When Ge2LaMnPd (space group I-4m2) (at 5 GPa) is calculated with BEEF-vdW, the atomic volume is 18.9 Å3/atom.

When Sn4S5 (space group I4/m) is calculated with r²SCAN, the atomic volume is 24.5 Å3/atom.